Computed values

We ran DFT (PBEsol) on a two-dimensional crystal of NiPtO4 (+2% in-plane biaxial strain) and found that its E_strain is 10.04 meV atom⁻¹ and its mean in-plane stress (σxx + σyy)/2 (negative in compression) is 3.308 N/m.